GGA-PBEsol predicts that CsRbThBaS4 (space group P2/m) has an electron effective mass of 0.64 m₀.
GGA-PBEsol predicts that Rb₂PdF₂I₂ (space group Pmm2, orthorhombic) has an electron effective mass of 0.82 m₀.